Yb2PdIr3 (space group R-3m) was studied in SevenNet-l3i5 (machine-learned potential) (remark: doubtful: the cell and its end members may not have kept one structure), where its energy of mixing from YbIr2 and YbPd2 in the Fd-3m structure equals 69.42 meV/atom.